DFT results

Q: What does r2SCAN+rVV10 give for a T-phase (P42/nmc) ZrO$_2$ (100) film with 8 layers of metal ions and vacuum on both sides (hkl for a 3.6 × 3.6 × 5.2 Å cell, 3 O_ads (peroxo) per 37 Å² cell per side) (remark: not checked against measurements; it may have no barrier to the lower form; only metastable; the k-mesh can miss a band edge)?
A: The electron affinity (E$_{vac}$ − bulk E$_C$), higher-E$_{vac}$ face is 4.36 eV and the electron affinity from the bulk CBM at the surface with the lower vacuum level is 3.96 eV.

Q: What does one-shot HSE06 on r2SCAN+rVV10 orbitals and geometries give for a substrate-free GeO$_2$ film (tetragonal rutile, P42/mnm) with (101) orientation and 6 layers of cations (2×1 in-plane cell, NH takes the place of 2 of the oxygen atoms per 46 Å² of each surface) (remark: not checked against measurements; sensitive to the arrangement of H; the k-mesh can miss a band edge)?
A: The electron affinity measured from the bulk E$_C$ to the mean of the two surface vacuum levels is 4.54 eV.